Calculated properties

- monoclinic BaInF₅ (barium indium fluoride) (C2/c): HSE theoretical energy gap 6.7 eV
- tetragonal LaCoAs₂ (lanthanum cobalt arsenide) (P4/nmm): r²SCAN net magnetic moment μ 0.0 μB/atom